First-principles data

Ru (space group P63/mmc, hexagonal), under (0001)[1-100] shear, all other stress components relaxed; r2SCAN; bond length d of the most stretched Ru–Ru pair at a shear strain of 0% 2.641 Å; bond length d of the most stretched Ru–Ru pair at a shear strain of 1.4% 2.659 Å; bond length d of the most stretched Ru–Ru pair at a shear strain of 3.5% 2.690 Å; bond length d of the most stretched Ru–Ru pair at a shear strain of 7% 2.749 Å; bond length d of the most stretched Ru–Ru pair at a shear strain of 10.5% 2.828 Å; bond length d of the most stretched Ru–Ru pair at a shear strain of 12.2% 2.878 Å